First-principles data

F-terminated wurtzite ZnO(10-10) with 11.9 F/nm², top Zn atom (originally bonded to 4 F and 1 O) carrying 1 hfac (the surface has 1 F fewer), 1.34 nm² slab cell by r2SCAN+rVV10 (remark: the surface is metastable, as it has a lower form) => Zn Bader charge 1.45 e, net Bader charge of all ligands -0.70 e, displacement of the Zn atom toward the vacuum -0.15 Å, shortest bond length between the Zn atom and the surface 1.96 Å, number of surface bonds retained by the Zn atom 4
ZnF<sub>2</sub>(110) with a single ZnF<sub>2</sub> unit added, added Zn atom (originally bonded to 5 F) carrying 2 CH3 (the surface has 2 F fewer), 1.65 nm² slab cell by r2SCAN+rVV10 (remark: a state may be metastable) => Zn Bader charge 0.91 e, net Bader charge of all ligands -0.69 e, displacement of the Zn atom toward the vacuum 0.37 Å, number of surface bonds retained by the Zn atom 0.0
In<sub>3</sub>AlAs<sub>4</sub> (P-43m, #215), Zn<sub>Al</sub> defect, chemically ordered alloy by r2SCAN+rVV10 => zinc Bader net charge at a total defect charge of -1 0.60 e